Calculated properties

When In2GaAl3P6 (space group C222) is calculated with PET-MAD-S 1.6 (machine-learned potential), the shear modulus (Hill average) is 40.19 GPa, the Young's modulus (Hill average) is 102.1 GPa, the Poisson's ratio (Hill average) is 0.270, the Vickers hardness (empirical estimate) is 6.068 GPa, the longitudinal speed of sound in a polycrystal is 5.998 km/s and the transverse speed of sound in a polycrystal is 3.365 km/s.

We ran PET-OMat-S (machine-learned potential) on Li2MgIr3Ni3Ga3 (space group Imm2) and found that its shear modulus (Hill average) is 66.33 GPa, its Young's modulus (Hill average) is 173.8 GPa, its highest zone-centre vibration of the computed cell is 454.3 cm⁻¹, its energy of mixing from MgIrNiGa and LiIrNiGa in the F-43m structure is -2.668 meV/atom, its Poisson's ratio (Hill average) is 0.310 and its longitudinal speed of sound in a polycrystal is 4.739 km/s.

When Ag2HgSiS2Se2 (space group Fmm2) is calculated with PET-OMat-S (machine-learned potential), the shear modulus (Hill average) is 15.63 GPa, the Young's modulus (Hill average) is 42.23 GPa, the Poisson's ratio (Hill average) is 0.351, the longitudinal speed of sound in a polycrystal is 3.501 km/s, the transverse speed of sound in a polycrystal is 1.676 km/s and the elastic Debye temperature is 192.2 K.

We ran PET-OMat-S (machine-learned potential) on ScPdCoIn (space group F-43m) and found that its shear modulus (Hill average) is 41.27 GPa, its Young's modulus (Hill average) is 110.8 GPa, its elastic constant C11 is 143.0 GPa, its elastic constant C12 is 104.6 GPa, its elastic constant C44 is 68.49 GPa and its Poisson's ratio (Hill average) is 0.343.